crystal & symmetry & method & wavelength of the reflectance dip [nm] & dip reflectance [%] \\
\hline
In4Ag2PtBa & R-3m & r²SCAN & 390 & 52 \\